First-principles data

DFT (r2SCAN) gives Sr2Ni3ZnGe4 (#115) a bulk modulus of 90 GPa.